When tetragonal bismuth oxybromide (P4/nmm) is calculated with r2SCAN+rVV10, the formation energy per atom is -1.29 eV/atom. Experimentally, BiOBr (P4/nmm) has a formation enthalpy of -297 kJ/mol.
When Rb3TlAu6Se5 (P31m) is calculated with r2SCAN+rVV10, the formation energy per atom is -0.54 eV/atom.
We ran HSE06+D3 on orthorhombic Zn2AlO2N (Cmc21) and found that its formation energy per atom is -1.61 eV/atom.
We ran r2SCAN on YCrOSe2 (C2/m) and found that its formation energy per atom is -2.09 eV/atom.